At the transition-state theory on r2SCAN+rVV10 level, the reaction Ru(tmm)(CO)3 → Ru(tmm)(CO)2* + CO (Ru(tmm)(CO)3 = tricarbonyl(trimethylenemethane)ruthenium) at a full inhibitor layer of HCOOH (bound by HCOOH + NH2* → CHO2* + NH3; 4.3 per nm²) on a-Si3N4 surface bearing 4.3 NH2 groups and 4.3 NH groups per nm² (in-plane cell area 1.16 nm², pressure of the gas 10 Pa) (remark: not checked against measurements; its edge-sharing tetrahedra may be unusually reactive; one patch of a glass that a learned potential made; the slab has a lower form; with estimated vibrations) shows an Arrhenius activation energy for product desorption into the gas phase at 250 °C of 0.22 eV, a log10 of the pre-exponential factor for product desorption in s⁻¹ at 250 °C of 14.2 and a decadic logarithm of the rate constant for release of the gaseous product from the surface in s⁻¹ at 250 °C of 12.1. According to transition-state theory on r2SCAN+rVV10, the reaction O-H* + MoO2Br2 → O-MoO2Br* + HBr on amorphous SiO2 with 4.1 OH per 100 Å² of surface (in-plane cell area 1.45 nm², pressure of the gas 10 Pa) (remark: not checked against measurements; one patch of a glass that a learned potential made; the slab has a lower form) has an Arrhenius activation energy for product desorption into the gas phase at 250 °C of 0.30 eV, a log10 of the pre-exponential factor for product desorption in s⁻¹ at 250 °C of 14.9 and a decadic logarithm of the rate constant for release of the gaseous product from the surface in s⁻¹ at 250 °C of 12.0. At the transition-state theory on optB88-vdW//r2SCAN+rVV10 level, the reaction O-H* + Hf(NEtMe)4 → O-Hf(NEtMe)3* + HNEtMe (Hf(NEtMe)4 = tetrakis(ethylmethylamido)hafnium) at a full inhibitor layer of aniline (bound by aniline + OH* → C6H6N* + H2O; 4.2 per nm²) on amorphous HfO2 with 6.7 OH per nm² (1.19 nm² cell, gas at 10 Pa) (remark: not checked against measurements; a surface atom is drawn up, over an unknown barrier; one patch of a glass that a learned potential made; with estimated vibrations) shows an Arrhenius activation energy for product desorption into the gas phase at 250 °C of 0.43 eV and a decadic logarithm of the rate constant for release of the gaseous product from the surface in s⁻¹ at 250 °C of 12.4.